Computed values

With rev-vdW-DF2, we obtain for Mo(NH2)(CO)3* → Mo(NH2)(CO)2* + CO* on the Mo/N-terminated β-Mo2N(001) surface (remark: this method missed its lab check) a forward activation barrier from the adsorbed reactant of 0.25 eV.

Calculations on the bond-breaking step that turns adsorbed CH3CH into adsorbed CH3C plus hydrogen adatom on Ni/Si-terminated NiSi(111) with RPBE//rev-vdW-DF2 yield a forward activation barrier from the adsorbed reactant of 1.13 eV.